DFT results

r²SCAN+rVV10 predicts that BaTiO3 crystallized in a perovskite lattice ((001) film, 0% epitaxial strain, R3m structure) (remark: not checked against measurements) has an O character of the VBM of 0.99, a Ti contribution to the conduction band minimum of 0.89 and an O contribution to the conduction band minimum of 0.09. r²SCAN+rVV10 gives rock-salt MgO ((001) film at -1% biaxial strain, space group I4/mmm) (remark: not checked against measurements) an O character of the VBM of 0.98, an O contribution to the conduction band minimum of 0.51 and a Mg contribution to the conduction band minimum of 0.49. r²SCAN+rVV10 predicts that rutile TiO2 (coherently strained (001) film, biaxial ε∥ = +1%, I212121 symmetry) (remark: not checked against measurements; its symmetry isn't settled) has an O character of the VBM of 0.96 and a Ti contribution to the conduction band minimum of 0.96. r²SCAN+rVV10 predicts that a rock-salt MgO supercell with 2 of its 16 Mg atoms replaced by Be (one quasi-random cell, (111) film at 0% biaxial strain, space group Cm) (remark: not checked against measurements) has an O character of the VBM of 0.97, an O contribution to the conduction band minimum of 0.50, a Mg contribution to the conduction band minimum of 0.39 and a Be contribution to the conduction band minimum of 0.11. r²SCAN+rVV10 gives rutile-structured TiO2 with 1 barium substituted for titanium and 2 interstitially incorporated hydrogen per 8 formula units (lowest-energy configuration found, relaxed to zero stress, space group Cm) (remark: not checked against measurements; the rutile cell is partly reconstructed) an O character of the VBM of 0.97, a Ti contribution to the conduction band minimum of 0.94 and an O contribution to the conduction band minimum of 0.06. r²SCAN+rVV10 predicts that SrTiO3 crystallized in a perovskite lattice ((110) film clamped to the lattice of SrVO3, space group Imm2) (remark: not checked against measurements) has an O character of the VBM of 0.97 and a Ti contribution to the conduction band minimum of 0.93. r²SCAN+rVV10 predicts that rutile-structured TiO2 with Ti-site Ge substitution (4 in 8 f.u.) (one SQS supercell relaxed to zero stress, Cm symmetry) (remark: not checked against measurements) has an O character of the VBM of 0.99, a Ti contribution to the conduction band minimum of 0.81, a Ge contribution to the conduction band minimum of 0.10 and an O contribution to the conduction band minimum of 0.08. r²SCAN+rVV10 predicts that Mg-doped rutile TiO2 with 1 Mg replacing Ti and 1 O vacancy per 8 formula units (lowest-energy configuration found, (110) film under +2% biaxial strain, space group P1) (remark: not checked against measurements; for one orientation of the dopants) has an O character of the VBM of 0.97, a Ti contribution to the conduction band minimum of 0.95 and an O contribution to the conduction band minimum of 0.05.